First-principles data

crystal & method & remark & energy of the substitutional Te above the most stable state of Te there [eV] & energy of the pair of substitutional Te and a vacancy on Rh sites above the most stable state of Te there [eV] & energy of the Te interstitial or interstitialcy above the most stable state of Te there [eV] \\
\hline
Te diffusion along the Σ5(310)[001] STGB in fcc Rh & DFT (PBEsol) & the same calculation in r2SCAN missed its lab check & 0.00 & 0.79 & 1.19 \\